DFT results

Si dangling-bond defect of the Si_2O≡Si type near the interface of Al2O3 on Si(001) (0.6 Å into the Si from interface 2, the lower (001) face of Si against Al2O3, total charge 0, reaction: Si-F + H2O → Si-OH + HF) was studied in RPBE (remark: one path at one site in one model; an end point may not be fully relaxed; not checked against measurements), where its initial-state energy relative to the isolated neutral passivated site and gas-phase H2O equals -0.11 eV and its saddle-point energy measured from the neutral passivated site and a gas-phase H2O molecule at infinite separation equals 1.72 eV.
Within r²SCAN, a Si dangling bond (backed by three Si, a centre of the Pb family) near the interface of SiO2 layer on Si0.75Ge0.25(110) strained to match silicon in-plane (0.9 Å into the Si0.75Ge0.25 from interface 1, total charge 0, reaction: Si-H + H2O → Si-OH + H2) (remark: one path at one site in one model; not checked against measurements) is found to have an initial-state energy relative to the isolated neutral passivated site and gas-phase H2O of -0.21 eV, a saddle-point energy measured from the neutral passivated site and a gas-phase H2O molecule at infinite separation of 1.30 eV and a product-state energy referenced to the isolated neutral passivated defect and gaseous H2O of -0.59 eV.
a Ga dangling bond with two As and one O back-bond near the Al2O3/cation-terminated In0.5Ga0.5As(001) interface (0.5 Å into the In0.5Ga0.5As from interface 1, the upper cation-terminated (001) face of In0.5Ga0.5As against Al2O3, total charge 0, reaction: Ga-H + H2O → Ga-OH + H2) was studied in HSE (remark: one path at one site in one model; not checked against measurements), where its initial-state energy relative to the isolated neutral passivated site and gas-phase H2O equals -0.14 eV and its saddle-point energy measured from the neutral passivated site and a gas-phase H2O molecule at infinite separation equals 1.04 eV.
Within r2SCAN+rVV10, a Si dangling bond (backed by three Si, a centre of the Pb family) near the interface of Si(001) surface covered with SiO2 (0.9 Å into the Si from interface 1, total charge 0, reaction: Si-H + H2O → Si-OH + H2) (remark: one path at one site in one model; the reactants have a lower arrangement; not checked against measurements) is found to have an initial-state energy relative to the isolated neutral passivated site and gas-phase H2O of -0.03 eV.